Compound & Space group & System & Method & Result \\
\hline
diamond cubic Si & Fd-3m & Al on Si's site, charge -1 & DFT-r2SCAN & nearest-neighbor Al–Si distance (4 Si atoms) 2.41 Å; radial force constant k$_r$ between Al and each of its 4 nearest Si neighbours 7.5 eV/Å² \\
4H-SiC & - & substitutional Al on the C site ($\mathrm{Al_{C}}$), 4H, C(h) site, q = -1 & DFT-r2SCAN & nearest-neighbor Al–Si distance (3 Si atoms) 2.17 Å; radial force constant k$_r$ between Al and each of its 3 nearest Si neighbours 17.8 eV/Å²; separation between aluminum and its 4th closest neighboring silicon atom 2.20 Å; Al–Si stretching force constant for the 4th nearest Si atom 15.9 eV/Å² \\